Within SevenNet-0 (machine-learned potential), intermetallic Ta4Au (I4/m) (remark: doubtful: it relaxed to a cell whose proportions differ from the given one's by over 8%) is found to have a lowest Γ-point phonon frequency excluding acoustic modes (imaginary reported as negative) of 79.38 cm⁻¹.

C8H10INO (P-1) was studied in SevenNet-0+D3(BJ) (machine-learned potential), where its lowest Γ-point phonon frequency excluding acoustic modes (imaginary reported as negative) equals 38.98 cm⁻¹.